DFT results

Calculations on rhombohedral Na5InF8 in R-3m, No. 166 (initially C2/m) with PBEsol yield a volume of 15 Å³ per atom.